First-principles data

- Li5CuO2Te (space group P4/mmm): GW (G0W0 from HSE06) calculated band gap 3.04 eV
- RuB (space group P-6m2), +2% biaxial strain in the (10-10) plane, other dimensions held: r2SCAN mean distance to the nearest neighbour 2.201 Å, shortest distance from Ru to its first shell of neighbours 2.201 Å, longest distance from Ru to its first shell of neighbours 2.213 Å